WC predicts that Mg3Be3Zn2S8 (space group C2/m) (at 8 GPa) has a hole conductivity effective mass (directional harmonic mean) of 0.577 m_0.

PBEsol gives Ge<sub>3</sub>Si<sub>3</sub>N<sub>8</sub> (space group R3, #146) (ε<sub>biax</sub> = -4.5% in the (0001) plane, all other strains zero) a hole conductivity effective mass (directional harmonic mean) of 1.242 m_0, an E(ε) − E(0) of 81.09 meV per atom and an average in-plane normal stress (+ tensile, − compressive) of -29.38 GPa.

optB88-vdW gives GaInO<sub>3</sub> (space group R32, #155) (remark: doubtful) a hole conductivity effective mass (directional harmonic mean) of 2.623 m_0.

TPSS predicts that YScGaN3 (space group P3m1) has a hole conductivity effective mass (directional harmonic mean) of 0.598 m_0.

TASK predicts that antifluorite potassium selenide (remark: doubtful) has a hole conductivity effective mass (directional harmonic mean) of 4.326 m_0.

LDA predicts that rock-salt cesium fluoride (space group Fm-3m, #225) has a hole conductivity effective mass (directional harmonic mean) of 1.794 m_0.

LDA predicts that Ga<sub>4</sub>TeSe<sub>2</sub>S (space group P3m1, #156) has a hole conductivity effective mass (directional harmonic mean) of 0.263 m_0.

RPBE predicts that Hf<sub>2</sub>SrBaO<sub>6</sub> (space group P4/mmm, #123) (remark: doubtful) has a hole conductivity effective mass (directional harmonic mean) of 1.271 m_0.

PBE gives stishovite (silica) (space group P4<sub>2</sub>/mnm, #136) (remark: doubtful: the differences between the cells may be largely numerical noise or rounding) a hole conductivity effective mass (directional harmonic mean) of 1.270 m_0.

LDA predicts that MgZn3O4 (space group P3m1) (+1% biaxial strain in the (11-20) plane) has a hole conductivity effective mass (directional harmonic mean) of 0.626 m_0.

PBEsol gives monoclinic HfN4SnZn2 (space group Pc) (+1.5% [010] uniaxial strain) a hole conductivity effective mass (directional harmonic mean) of 1.452 m_0.

GFN1-xTB (tight binding) predicts that AlB7N8 (space group Amm2) (remark: doubtful: it relaxed to a cell whose proportions differ from the given one's by over 8%) has a hole conductivity effective mass (directional harmonic mean) of 2.160 m_0.

mBJ predicts that GeSiO<sub>4</sub> (space group P2<sub>1</sub>, #4) (uniaxial strain ∥ [001]: +0.8%) has a hole conductivity effective mass (directional harmonic mean) of 3.760 m_0.

GFN1-xTB (tight binding) predicts that wurtzite boron nitride has a hole conductivity effective mass (directional harmonic mean) of 0.974 m_0.

PBE gives Pb2Zn2SSe3 (space group Pm) a hole conductivity effective mass (directional harmonic mean) of 0.339 m_0.

PBE+D3 gives AlInCdO<sub>4</sub> (space group R3m, #160) (ε = +2% along [0001], all other strain components zero) (remark: doubtful: the differences between the cells may be largely numerical noise or rounding) a hole conductivity effective mass (directional harmonic mean) of 2.873 m_0.

PBEsol gives HgYCsSe<sub>3</sub> (space group Cmcm, #63) (under biaxial strain of +2% in the (001) plane) a hole conductivity effective mass (directional harmonic mean) of 0.404 m_0, an E(ε) − E(0) of 3.997 meV per atom and an average in-plane normal stress (+ tensile, − compressive) of 1.041 GPa.

r2SCAN gives scandium phosphate (space group I-4, #82) (under biaxial strain of +1.6% in the (001) plane) (remark: doubtful) a hole conductivity effective mass (directional harmonic mean) of 2.041 m_0.

PBE gives Hf3ZrO8 (space group P-42m) (+0.5% uniaxial strain along [001]) (remark: doubtful) a hole conductivity effective mass (directional harmonic mean) of 1.287 m_0.

PBE+D3(BJ) predicts that BiSbS<sub>2</sub>I<sub>2</sub> (space group Pmn2<sub>1</sub>, #31) (remark: doubtful) has a hole conductivity effective mass (directional harmonic mean) of 0.557 m_0.

LAK predicts that AgH<sub>4</sub>SbO<sub>4</sub> (space group P2/m, #10) has a hole conductivity effective mass (directional harmonic mean) of 1.610 m_0.

PBEsol predicts that GeSi<sub>2</sub>O<sub>6</sub> (space group C222, #21) (remark: doubtful) has a hole conductivity effective mass (directional harmonic mean) of 3.024 m_0.

PBEsol gives In<sub>2</sub>Sc<sub>2</sub>YN<sub>5</sub> (space group R3m, #160) a hole conductivity effective mass (directional harmonic mean) of 0.411 m_0.

PBEsol gives NaLaTi2O6 (space group P4/mmm) (remark: doubtful) a hole conductivity effective mass (directional harmonic mean) of 1.411 m_0.